Calculated properties

We ran DFT-PBEsol on Ti2NbVO8 in P1 and found that its mass per unit volume is 4.809 g/cc, its avg. NN distance rNN is 1.921 Å, its lattice constant a is 4.630 Å, its b-axis lattice constant is 5.493 Å, its lattice parameter c is 5.497 Å and its average bond length from V to its 6 closest atoms is 1.962 Å. We ran GFN1-xTB (tight binding) on Al8AsP7 in P3m1 and found that its B0 is 69 GPa. When TiMoN2 in P-6m2 is calculated with PET-OMAD-S (machine-learned potential), the B0 is 297 GPa. We ran DFT-HSE06 on the (001) surface plane of rutile tin(IV) oxide in P42/mnm (9.7 Å film) and found that its ionization potential is 7.8 eV. In experiments on SnO2 (P42/mnm), the ionisation energy is 7.9 eV (valence band maximum relative to vacuum). We ran DFT-HSE06 on a (001) film of PbS (about 15 Å thick, with Cd for the outermost Pb) and found that its electron affinity (EA) is 4.8 eV. We ran rev-vdW-DF2 on GeSb2Se4 in R3m (remark: doubtful) and found that its calculated minimum vertical band gap is 0.419 eV. We ran DFT-PBEsol on Mg5HgSTeSe4 in Cm and found that its volume per atom is 27 A^3/atom. When VMoCo3Ni in C2 is calculated with revPBE (remark: doubtful), the volume per atom is 12 A^3/atom. We ran DFT-PBEsol on the (001) surface plane of MgZr2O5 in Cmcm (10.4 Å film) and found that its avg. NN distance rNN is 1.962 Å, its extent of the slab's atomic coordinates along the surface normal is 9.309 Å and its minimum distance between any two atoms is 1.822 Å. We ran r²SCAN+D3(BJ) on vanadium replacing Ti in SnTiS4 in P-3m1 (1 in 4) (remark: doubtful) and found that its net spin magnetization integrated over the cell is 1.001 μ_B. When CdMg3SeTe2S in Pmm2 is calculated with GLLB-SC, the average electron effective mass is 0.24 m0. When neutral Se on the S site (SeS) in W2SSe3 in P-6m2 (36-atom cell) is calculated with HSE06@PBE, the calculated maximum gap around the Fermi energy is 1.176 eV and the calculated energy gap between occupied and unoccupied states is 1.176 eV. When the (100) surface of NaZnP in P4/nmm (12.0 Å film) is calculated with PBE+D3(BJ) (remark: doubtful: it includes the strain energy of another functional's geometry), the surface energy per unit area is 0.8 J m-2. We ran r²SCAN0+D4 on the (100) surface plane of K2Na3Cl5 in I4/mmm (8.4 Å film) and found that its calculated minimum vertical band gap is 6.758 eV. We ran DFT-PBEsol on a neutral vacant N site (VN) (site 2 of 2) in beta-trisilicon tetranitride in P63/m (28-atom cell, Si-rich) and found that its energy of formation is 3.6 eV. We ran DFT-PBEsol on a 2D sheet of Cu2SO and found that its vacuum work function is 5.2 eV.